Simulation summary

HSE06 gives Mg3BiN (Pm-3m) a calculated band gap Eg of 1.26 eV.